- N on O's site in amorphous InGaZnO4 (cooled at 3 K/ps), at an O site originally bonded to Ga at 1.82 Å, Zn at 1.91 Å, In at 2.07 Å: DFT (r2SCAN) (remark: a learned potential made the glass; not checked against measurements, and a related check on crystals missed; one site in one model; in a larger cell the conduction band may take its electrons) (+/-) charge transition level above the VBM 1.01 eV
- CaNiGeH in P4/nmm, r2SCAN structure: r2SCAN + SOC + Boltzmann transport with a constant mean free path (remark: the same calculation in r2SCAN missed its lab check; so anisotropic that a polycrystal's value can lie far from the mean) ordinary Hall effect (OHE) coefficient in a weak a-axis magnetic field at 295 K (negative for electrons) 4.94 ×10⁻¹⁰ m³/C, 295 K low-field ordinary Hall coefficient (B along c, electrons negative, holes positive) -0.827 ×10⁻¹⁰ m³/C, ordinary Hall effect (OHE) coefficient averaged over orientations at 295 K (weak field, negative for electrons) 3.02 ×10⁻¹⁰ m³/C
- polar o-Hf0.5Zr0.5O2 with 6.25% of the cations replaced by Ce, stress-free, one quasi-random Hf15Zr15Ce2O64 cell, lowest unconstrained path found for polarization reversal in 32 formula units: DFT (r2SCAN) (remark: not checked against measurements; its saddle is one of uniform reversal) polarisation switching barrier 49.4 meV per formula unit
- free-standing (001)-oriented anatase TiO2 film (I41/amd, 6 cation layers thick), in-plane lattice relaxed, with areas as cut, bare: r2SCAN+rVV10 (remark: not checked against measurements) surface energy γ (mean of both faces) 1.10 J/m^2, absolute value of the vacuum-level discontinuity across the film 0.00 eV
- Te-doped Ge (Fd-3m, 2.0×10²⁰ cm⁻³, 0.463 at.% substitutional Te), periodic array of neutral dopants, at the undoped r2SCAN lattice, no spin-orbit coupling, conduction band edge taken at L: TASK on r2SCAN geometries (remark: not checked against measurements; the band edge that is followed isn't the host's outermost in this method; its carriers are neither clearly free nor bound) theoretical change in Eg with doping (host-like valence edge to host-like conduction edge) -0.028 eV
- gas-phase reaction ZrCl3(hfac) → ZrCl3 + hfac, hfac: hexafluoroacetylacetonato: ωB97M(2)//PBE0-D3(BJ) (remark: not checked against measurements) reaction enthalpy for bond cleavage at 298 K 494.7 kJ/mol
- ethylcyclopentadienyl dissociation to cyclo[C(CHCH3)CHCHCHCH] + H (all species adsorbed on Ru(0001)): r2SCAN+rVV10//rev-vdW-DF2 (remark: not checked against measurements) reaction energy relative to isolated adsorbed species, without coadsorbate interactions -0.68 eV
- aluminum at the Σ3 (111) coherent twin boundary with a [1-10] tilt axis in fcc iridium, substituting for Ir, 5.21 solute atoms per nm²: PBEsol + Landauer transport (remark: the same calculation in r2SCAN missed its lab check on pure metals' clean boundaries; may not be converged) change in specific resistance relative to the clean grain boundary 0.538 fΩ m², specific resistance 0.635 fΩ m², ⟨R⟩, average electron reflection probability 54.9 %, ballistic Landauer conductance per unit area 0.8649 ×10¹⁵ S/m²
- C2H3F⁺ → C2H3⁺ + F (gas phase), parent molecule: fluoroethylene: ωB97M-V//ωB97X-D3(BJ) (remark: not checked against measurements) D(0 K) 3.72 eV
- ferroelectric lithium tantalate in R3c, no. 161, point defect Ti_Li: r2SCAN with HSE06 band edges (remark: this method missed its lab check) maximum stable charge state, q_max 3 e, lower limit of the stable charge states -1 e
- hydrogenated amorphous silicon carbon nitride (SiCN:H) with 21 at.% H (model composition Si46N32C26H28), one Xe atom: r2SCAN+rVV10 (remark: not checked against measurements; the glass is a bond-switching model; in some cells counted from a lower form of the glass, or the gas only turns or shifts at the saddle) energy barrier for permeation from the gas phase to the highest saddle point on the most favourable path through the glass, median across 5 simulation cells 4.49 eV, zero-point-corrected permeation barrier (maximum along the most favorable pathway through the glass, referenced to the isolated gas-phase species, median of 5 simulation cells) 4.51 eV, median diffusion activation energy ED (5 cells, maximum along the most favourable pathway through the glass, measured from the most stable site) 4.28 eV, E_top − E_site for diffusion, ZPE included (highest point of the easiest path through the glass above the lowest-energy site, 5-cell median) 4.29 eV
- reaction cyclo[C(CCH)CHCHCHCHCH]* → cyclo[C(CCH)CCHCHCHCH]* + H* on Mo(110) precovered with 10.7 O per nm², 1.12 nm² cell: harmonic transition-state theory on optB88-vdW//rev-vdW-DF2 (remark: the same calculation in rev-vdW-DF2 missed its lab check on clean surfaces' barriers; the layer has a lower arrangement that the search missed; the layer rearranges into a higher form than its reference, and a lower one may exist; any barrier to entering the layer is left out) decadic logarithm of the reactive sticking coefficient at 300 °C in the absence of blocking by the layer 0.0